Computed values

Crystal	Method	Shortest bond from adsorbate Al to surface Rh [Å]	Shortest bond from adsorbate Al to surface Al [Å]	Shortest bond from adsorbate F to surface Al [Å]	Al-C bond length within the adsorbate [Å]	Longest C-C bond length within the adsorbate [Å]	Al-F bond length within the adsorbate [Å]
adsorbed Al(CH3CH(CH2)CH3)F on RhAl(110) with mixed Al/Rh termination	rev-vdW-DF2	2.54	2.73	1.94	1.97	1.54	1.82